First-principles data

The (11-20) surface of NaYTl2Cl6 (R-3) (11.3 Å film) was studied in PBEsol, where its theoretical E_gap equals 3.6 eV.
Within HSEsol, SiGeO4 (Cmmm) is found to have a theoretical largest spacing between adjacent energy levels near the Fermi level of 5.205 eV and a theoretical occupied-unoccupied gap of 5.205 eV.
Within PET-OMat-S (machine-learned potential), the (001) surface of In2Se (Cmcm) (12.0 Å film) is found to have a surface energy per unit area of 0.1 J m-2.
HfTi4N4 (#87) was studied in rev-vdW-DF2, where its electronic DOS in a window of about ±0.2 eV centered on the Fermi energy equals 0.494 states/eV per atom.